DFT results

* YSc4AlN6 (Pm), +3.6% shear strain between [001] and [010]: PBEsol strain energy 6.526 meV atom⁻¹, shearing stress 5.127 GPa
* HfSSe (P3m1), +3% biaxial strain in the (0001) plane, other dimensions held: r2SCAN+D3(BJ) harmonic average of the effective mass of holes over crystal directions 0.311 m_e, strain energy 20.58 meV atom⁻¹, average in-plane stress (tensile positive) 4.486 GPa